Relaxed structures from a DFT study of atomic I adsorbed on Ru(0001) precovered with 1.9 (MeCp) per nm²

They can include metastable forms and reference structures, such as a clean host or a free molecule. Learned potentials proposed many of the starting structures, and made any amorphous part.

A slab (C18H21IRu100), relaxed in rev-vdW-DF2 with the first 50 atoms held:
140
Lattice="13.5531 0 0 -6.7765 11.7373 0 0 0 22.5" pbc="T T F"
Ru 0 1.565 6
Ru 2.711 1.565 6
Ru 5.421 1.565 6
Ru 8.132 1.565 6
Ru 10.842 1.565 6
Ru -1.355 3.912 6
Ru 1.355 3.912 6
Ru 4.066 3.912 6
Ru 6.777 3.912 6
Ru 9.487 3.912 6
Ru -2.711 6.26 6
Ru 0 6.26 6
Ru 2.711 6.26 6
Ru 5.421 6.26 6
Ru 8.132 6.26 6
Ru -4.066 8.607 6
Ru -1.355 8.607 6
Ru 1.355 8.607 6
Ru 4.066 8.607 6
Ru 6.776 8.607 6
Ru -5.421 10.955 6
Ru -2.711 10.955 6
Ru 0 10.955 6
Ru 2.711 10.955 6
Ru 5.421 10.955 6
Ru 1.355 0.782 8.138
Ru 4.066 0.782 8.138
Ru 6.777 0.782 8.138
Ru 9.487 0.782 8.138
Ru 12.198 0.782 8.138
Ru 0 3.13 8.138
Ru 2.711 3.13 8.138
Ru 5.421 3.13 8.138
Ru 8.132 3.13 8.138
Ru 10.843 3.13 8.138
Ru -1.355 5.477 8.138
Ru 1.355 5.477 8.138
Ru 4.066 5.477 8.138
Ru 6.777 5.477 8.138
Ru 9.487 5.477 8.138
Ru -2.711 7.825 8.138
Ru 0 7.825 8.138
Ru 2.711 7.825 8.138
Ru 5.421 7.825 8.138
Ru 8.132 7.825 8.138
Ru -4.066 10.172 8.138
Ru -1.355 10.172 8.138
Ru 1.355 10.172 8.138
Ru 4.066 10.172 8.138
Ru 6.777 10.172 8.138
Ru 0.003 10.956 10.237
Ru -0.003 1.561 10.273
Ru 2.71 1.565 10.282
Ru 5.412 1.565 10.272
Ru 8.125 1.57 10.282
Ru 10.851 1.563 10.259
Ru -1.362 3.906 10.27
Ru 1.357 3.912 10.289
Ru 4.065 3.915 10.263
Ru 6.769 3.919 10.288
Ru 9.479 3.921 10.27
Ru -2.714 6.263 10.269
Ru 0.006 6.26 10.27
Ru 2.713 6.256 10.278
Ru 5.417 6.263 10.264
Ru 8.124 6.263 10.258
Ru -4.06 8.611 10.276
Ru -1.355 8.611 10.292
Ru 1.354 8.604 10.277
Ru 4.066 8.605 10.293
Ru 6.778 8.6 10.274
Ru -5.426 10.96 10.26
Ru -2.708 10.962 10.267
Ru 2.716 10.958 10.277
Ru 5.427 10.954 10.267
Ru 1.347 0.779 12.325
Ru 9.49 0.767 12.342
Ru 0.03 3.107 12.31
Ru 2.703 3.136 12.328
Ru 8.101 3.133 12.314
Ru 5.401 3.16 12.324
Ru -1.35 5.469 12.335
Ru 4.061 5.461 12.331
Ru -2.72 7.839 12.321
Ru 2.736 7.844 12.331
Ru 5.38 7.826 12.331
Ru 1.38 10.145 12.32
Ru 4.079 10.138 12.326
Ru -4.094 10.207 12.317
Ru 6.794 10.182 12.32
Ru 6.756 0.786 12.357
Ru 10.868 3.119 12.367
Ru 1.383 5.466 12.365
Ru 6.77 5.48 12.438
Ru 9.475 5.469 12.358
Ru 0.007 7.817 12.351
Ru 8.13 7.858 12.374
Ru -1.361 10.166 12.366
Ru 4.042 0.801 12.459
Ru 12.212 0.769 12.455
C 9.806 2.165 14.411
C 9.186 6.983 14.417
C -0.416 11.023 14.409
C 11.275 0.344 14.533
C 6.29 0.744 14.47
C 9.851 0.712 14.463
C 11.157 2.692 14.485
C 7.555 5.297 14.536
C 9.015 5.538 14.469
C 6.89 6.572 14.519
C 7.898 7.651 14.514
C -1.757 10.471 14.475
C -2.682 11.622 14.543
C 4.856 1.102 14.575
C 12.079 1.534 14.589
I -0.026 6.266 14.615
H 8.922 2.738 14.707
H -3.434 7.472 14.729
H 0.467 10.451 14.718
H 4.921 3.25 14.936
H 5.883 6.732 14.912
H 4.83 11.121 14.936
H 9.086 0.12 14.969
H 7.037 1.317 15.029
H 11.397 3.633 14.988
H 7.124 4.413 15.01
H 9.726 4.915 15.015
H 6.771 9.423 15.05
H -1.965 9.522 14.973
H -3.68 11.549 14.981
H 0.414 2.505 15.056
H 3.34 2.505 15.236
H -5.018 9.602 15.189
H 0.427 0.737 15.255
C 4.425 2.338 15.318
C 7.701 8.899 15.334
C -0.193 1.64 15.374
H -0.425 1.766 16.449
H 4.687 2.238 16.389
H 7.64 8.65 16.411

A slab (C18H21IRu100), relaxed in rev-vdW-DF2 with the first 50 atoms held:
140
Lattice="13.5531 0 0 -6.7765 11.7373 0 0 0 22.5" pbc="T T F"
Ru 0 1.565 6
Ru 2.711 1.565 6
Ru 5.421 1.565 6
Ru 8.132 1.565 6
Ru 10.842 1.565 6
Ru -1.355 3.912 6
Ru 1.355 3.912 6
Ru 4.066 3.912 6
Ru 6.777 3.912 6
Ru 9.487 3.912 6
Ru -2.711 6.26 6
Ru 0 6.26 6
Ru 2.711 6.26 6
Ru 5.421 6.26 6
Ru 8.132 6.26 6
Ru -4.066 8.607 6
Ru -1.355 8.607 6
Ru 1.355 8.607 6
Ru 4.066 8.607 6
Ru 6.776 8.607 6
Ru -5.421 10.955 6
Ru -2.711 10.955 6
Ru 0 10.955 6
Ru 2.711 10.955 6
Ru 5.421 10.955 6
Ru 1.355 0.782 8.138
Ru 4.066 0.782 8.138
Ru 6.777 0.782 8.138
Ru 9.487 0.782 8.138
Ru 12.198 0.782 8.138
Ru 0 3.13 8.138
Ru 2.711 3.13 8.138
Ru 5.421 3.13 8.138
Ru 8.132 3.13 8.138
Ru 10.843 3.13 8.138
Ru -1.355 5.477 8.138
Ru 1.355 5.477 8.138
Ru 4.066 5.477 8.138
Ru 6.777 5.477 8.138
Ru 9.487 5.477 8.138
Ru -2.711 7.825 8.138
Ru 0 7.825 8.138
Ru 2.711 7.825 8.138
Ru 5.421 7.825 8.138
Ru 8.132 7.825 8.138
Ru -4.066 10.172 8.138
Ru -1.355 10.172 8.138
Ru 1.355 10.172 8.138
Ru 4.066 10.172 8.138
Ru 6.777 10.172 8.138
Ru 0.001 1.571 10.282
Ru 2.714 1.567 10.262
Ru 5.415 1.565 10.286
Ru 8.127 1.563 10.286
Ru 10.837 1.555 10.284
Ru -1.361 3.912 10.285
Ru 1.354 3.915 10.272
Ru 4.063 3.908 10.263
Ru 6.772 3.916 10.283
Ru 9.482 3.916 10.262
Ru -2.708 6.262 10.269
Ru 0.001 6.262 10.276
Ru 2.714 6.257 10.285
Ru 5.421 6.257 10.278
Ru 8.127 6.258 10.257
Ru -4.059 8.602 10.283
Ru -1.353 8.618 10.285
Ru 1.355 8.616 10.28
Ru 4.065 8.613 10.286
Ru 6.778 8.603 10.27
Ru -5.418 10.955 10.264
Ru -2.709 10.955 10.273
Ru -0.012 10.961 10.251
Ru 2.712 10.951 10.257
Ru 5.427 10.953 10.256
Ru 1.347 0.762 12.348
Ru 6.749 0.794 12.336
Ru 12.216 0.782 12.324
Ru -0.039 3.122 12.327
Ru 5.448 3.127 12.319
Ru 8.113 3.116 12.322
Ru 10.861 3.123 12.321
Ru 4.067 5.485 12.328
Ru 9.49 5.453 12.349
Ru -0.014 7.839 12.35
Ru 2.75 7.801 12.318
Ru 5.396 7.821 12.321
Ru -2.701 7.873 12.334
Ru -4.044 10.164 12.319
Ru -1.366 10.162 12.332
Ru 6.773 10.164 12.312
Ru 4.075 0.782 12.43
Ru 9.491 0.8 12.356
Ru 2.721 3.136 12.41
Ru -1.351 5.459 12.355
Ru 1.37 5.49 12.351
Ru 6.771 5.479 12.442
Ru 8.122 7.843 12.373
Ru 1.349 10.165 12.382
Ru 4.083 10.169 12.434
C 9.207 6.943 14.418
C 1.604 11.516 14.43
C 3.073 0.429 14.514
C 9.628 0.543 14.488
C 1.685 0.914 14.465
C 3.959 1.557 14.544
C 1.766 2.376 14.466
C 7.654 5.189 14.539
C 9.097 5.493 14.472
C 6.928 6.428 14.536
C 7.89 7.555 14.513
C 3.351 9.949 14.536
C 1.879 10.096 14.496
C 3.928 11.268 14.5
C 3.146 2.801 14.557
I -0.02 6.271 14.626
H 7.427 0.214 14.749
H -3.434 7.476 14.719
H 0.934 3.008 14.796
H -3.431 11.177 14.884
H 4.919 11.501 14.898
H 0.883 0.392 14.993
H 4.952 1.527 14.997
H 7.265 4.264 14.967
H 9.846 4.88 14.978
H 5.928 6.542 14.959
H 3.838 9.09 15
H 1.207 9.39 14.986
H 10.648 2.363 15.073
H 4.61 4.308 15.073
H 6.693 9.279 15.055
H 8.87 2.451 15.158
H 2.922 4.851 15.223
H -5.103 9.528 15.197
C 9.737 1.792 15.325
C 7.644 8.792 15.339
C 3.594 3.993 15.364
H 9.776 1.542 16.403
H 3.611 3.738 16.442
H 7.593 8.54 16.416

A slab (C18H21IRu100), relaxed in rev-vdW-DF2 with the first 50 atoms held:
140
Lattice="13.5531 0 0 -6.7765 11.7373 0 0 0 22.5" pbc="T T F"
Ru 0 1.565 6
Ru 2.711 1.565 6
Ru 5.421 1.565 6
Ru 8.132 1.565 6
Ru 10.842 1.565 6
Ru -1.355 3.912 6
Ru 1.355 3.912 6
Ru 4.066 3.912 6
Ru 6.777 3.912 6
Ru 9.487 3.912 6
Ru -2.711 6.26 6
Ru 0 6.26 6
Ru 2.711 6.26 6
Ru 5.421 6.26 6
Ru 8.132 6.26 6
Ru -4.066 8.607 6
Ru -1.355 8.607 6
Ru 1.355 8.607 6
Ru 4.066 8.607 6
Ru 6.776 8.607 6
Ru -5.421 10.955 6
Ru -2.711 10.955 6
Ru 0 10.955 6
Ru 2.711 10.955 6
Ru 5.421 10.955 6
Ru 1.355 0.782 8.138
Ru 4.066 0.782 8.138
Ru 6.777 0.782 8.138
Ru 9.487 0.782 8.138
Ru 12.198 0.782 8.138
Ru 0 3.13 8.138
Ru 2.711 3.13 8.138
Ru 5.421 3.13 8.138
Ru 8.132 3.13 8.138
Ru 10.843 3.13 8.138
Ru -1.355 5.477 8.138
Ru 1.355 5.477 8.138
Ru 4.066 5.477 8.138
Ru 6.777 5.477 8.138
Ru 9.487 5.477 8.138
Ru -2.711 7.825 8.138
Ru 0 7.825 8.138
Ru 2.711 7.825 8.138
Ru 5.421 7.825 8.138
Ru 8.132 7.825 8.138
Ru -4.066 10.172 8.138
Ru -1.355 10.172 8.138
Ru 1.355 10.172 8.138
Ru 4.066 10.172 8.138
Ru 6.777 10.172 8.138
Ru 5.413 6.26 10.245
Ru 0.004 10.96 10.237
Ru -0.002 1.563 10.275
Ru 2.713 1.566 10.281
Ru 5.411 1.561 10.265
Ru 8.13 1.57 10.27
Ru 10.853 1.566 10.259
Ru -1.357 3.906 10.277
Ru 1.358 3.91 10.289
Ru 4.061 3.912 10.266
Ru 6.774 3.91 10.286
Ru 9.481 3.918 10.269
Ru -2.721 6.261 10.277
Ru 0.004 6.258 10.267
Ru 2.713 6.259 10.274
Ru 8.127 6.266 10.269
Ru -4.066 8.607 10.283
Ru -1.353 8.609 10.284
Ru 1.352 8.605 10.281
Ru 4.067 8.609 10.288
Ru 6.777 8.603 10.274
Ru -5.424 10.957 10.271
Ru -2.708 10.959 10.269
Ru 2.716 10.962 10.281
Ru 5.429 10.956 10.267
Ru 1.349 0.779 12.326
Ru 6.76 0.786 12.345
Ru 0.037 3.106 12.316
Ru 2.708 3.139 12.328
Ru 5.415 3.14 12.318
Ru 8.117 3.137 12.322
Ru -1.369 5.48 12.348
Ru 4.049 5.451 12.329
Ru 9.496 5.486 12.327
Ru -2.724 7.821 12.311
Ru 0.01 7.815 12.35
Ru 2.719 7.853 12.323
Ru 1.381 10.146 12.319
Ru -4.076 10.186 12.315
Ru 4.061 10.158 12.318
Ru 6.799 10.195 12.317
Ru 9.49 0.774 12.352
Ru 10.86 3.136 12.36
Ru 1.386 5.466 12.364
Ru 6.778 5.468 12.36
Ru 5.421 7.827 12.383
Ru -1.355 10.157 12.381
Ru 4.041 0.79 12.454
Ru 12.208 0.778 12.467
Ru 8.16 7.841 12.472
C 9.718 2.104 14.408
C 5.781 6.435 14.42
C -0.489 10.878 14.43
C 6.328 0.608 14.455
C 9.87 0.662 14.475
C 11.028 2.735 14.479
C 7.087 5.79 14.468
C 8.086 6.877 14.536
C 5.951 7.878 14.493
C -1.862 10.437 14.492
C -2.706 11.653 14.545
C 11.321 0.397 14.555
C 4.925 1.069 14.56
C 12.029 1.647 14.592
I -0.013 6.272 14.614
C 7.407 8.145 14.59
H 8.796 2.625 14.697
H 4.858 5.934 14.733
H 5.153 3.214 14.848
H 0.348 10.253 14.757
H 9.143 0.01 14.962
H 7.102 1.127 15.031
H 0.305 2.759 14.987
H 11.178 3.688 14.994
H 7.237 4.841 14.987
H 9.081 6.727 14.962
H 5.227 8.506 15.019
H -2.158 9.492 14.95
H 7.492 10.276 15.011
H 4.943 11.218 14.995
H -3.702 11.658 14.991
H 3.524 2.596 15.206
H 0.438 1.007 15.257
C -0.241 1.868 15.348
C 4.595 2.354 15.269
H -4.544 9.4 15.317
C 7.914 9.323 15.376
H 4.882 2.272 16.335
H -0.467 2.03 16.42
H 7.631 9.212 16.441

A slab (C18H21IRu100), relaxed in rev-vdW-DF2 with the first 50 atoms held:
140
Lattice="13.5531 0 0 -6.7765 11.7373 0 0 0 22.5" pbc="T T F"
Ru 0 1.565 6
Ru 2.711 1.565 6
Ru 5.421 1.565 6
Ru 8.132 1.565 6
Ru 10.842 1.565 6
Ru -1.355 3.912 6
Ru 1.355 3.912 6
Ru 4.066 3.912 6
Ru 6.777 3.912 6
Ru 9.487 3.912 6
Ru -2.711 6.26 6
Ru 0 6.26 6
Ru 2.711 6.26 6
Ru 5.421 6.26 6
Ru 8.132 6.26 6
Ru -4.066 8.607 6
Ru -1.355 8.607 6
Ru 1.355 8.607 6
Ru 4.066 8.607 6
Ru 6.776 8.607 6
Ru -5.421 10.955 6
Ru -2.711 10.955 6
Ru 0 10.955 6
Ru 2.711 10.955 6
Ru 5.421 10.955 6
Ru 1.355 0.782 8.138
Ru 4.066 0.782 8.138
Ru 6.777 0.782 8.138
Ru 9.487 0.782 8.138
Ru 12.198 0.782 8.138
Ru 0 3.13 8.138
Ru 2.711 3.13 8.138
Ru 5.421 3.13 8.138
Ru 8.132 3.13 8.138
Ru 10.843 3.13 8.138
Ru -1.355 5.477 8.138
Ru 1.355 5.477 8.138
Ru 4.066 5.477 8.138
Ru 6.777 5.477 8.138
Ru 9.487 5.477 8.138
Ru -2.711 7.825 8.138
Ru 0 7.825 8.138
Ru 2.711 7.825 8.138
Ru 5.421 7.825 8.138
Ru 8.132 7.825 8.138
Ru -4.066 10.172 8.138
Ru -1.355 10.172 8.138
Ru 1.355 10.172 8.138
Ru 4.066 10.172 8.138
Ru 6.777 10.172 8.138
Ru -0.003 1.567 10.262
Ru 2.706 1.573 10.284
Ru 5.412 1.573 10.252
Ru 8.133 1.563 10.258
Ru 10.849 1.564 10.259
Ru -1.351 3.91 10.282
Ru 1.351 3.909 10.261
Ru 4.068 3.919 10.282
Ru 6.773 3.91 10.286
Ru 9.483 3.9 10.284
Ru -2.713 6.257 10.285
Ru 0.005 6.254 10.276
Ru 2.723 6.264 10.257
Ru 5.422 6.262 10.283
Ru 8.125 6.257 10.26
Ru -4.066 8.608 10.27
Ru -1.353 8.607 10.276
Ru 1.363 8.605 10.284
Ru 4.072 8.604 10.281
Ru 6.77 8.61 10.26
Ru -5.415 10.953 10.277
Ru -2.707 10.963 10.285
Ru 0 10.963 10.278
Ru 2.71 10.958 10.28
Ru 5.424 10.956 10.271
Ru 1.352 0.77 12.316
Ru 4.049 0.77 12.328
Ru 12.196 0.781 12.317
Ru 5.404 3.142 12.339
Ru 10.868 3.123 12.325
Ru -1.398 5.45 12.319
Ru 4.091 5.482 12.337
Ru 6.752 5.461 12.329
Ru 9.507 5.464 12.323
Ru -2.711 7.811 12.349
Ru 0.014 7.826 12.346
Ru 2.715 7.848 12.328
Ru 8.141 7.802 12.332
Ru 1.395 10.149 12.316
Ru -4.061 10.221 12.325
Ru 4.053 10.184 12.316
Ru 6.766 0.774 12.367
Ru 9.5 0.779 12.441
Ru 2.712 3.108 12.366
Ru 8.142 3.146 12.367
Ru 1.357 5.495 12.356
Ru 5.41 7.826 12.441
Ru -1.365 10.182 12.351
Ru 6.762 10.181 12.405
Ru 0 3.121 12.467
C 7.053 2.181 14.425
C 2.433 4.562 14.426
C 8.692 0.505 14.534
C 7.234 0.742 14.482
C 9.355 1.781 14.52
C 8.343 2.861 14.502
C 2.276 3.121 14.495
C 1.129 5.195 14.478
C 6.463 7.397 14.505
C 7.844 7.898 14.453
C 7.746 9.356 14.458
C 6.357 9.74 14.534
C 0.823 2.843 14.596
C 0.138 4.105 14.554
C 5.542 8.5 14.59
I -1.37 8.596 14.621
H 6.123 2.674 14.737
H 3.36 5.072 14.712
H -4.979 10 14.772
H 10.35 1.946 14.941
H 6.211 6.4 14.874
H 6.519 0.084 14.978
H 0.847 0.719 15.017
H 3.005 2.483 15.003
H -0.86 4.256 14.971
H 0.965 6.165 14.952
H 8.667 7.379 14.95
H 6.02 10.657 15.021
H 2.344 11.344 14.981
H 9.457 4.633 15.072
H 3.574 9.254 15.107
H -0.746 1.486 15.231
H 7.691 4.791 15.222
C 8.533 4.095 15.349
H 3.743 7.496 15.265
C 0.337 1.638 15.355
C 4.271 8.452 15.399
H 0.554 1.762 16.434
H 8.599 3.827 16.421
H 4.504 8.572 16.475
